Formula & Space group & Theory & Cell volume per atom [A^3/atom] \\
\hline
Hf2O7W & C2, no. 5 & PBE & 13 \\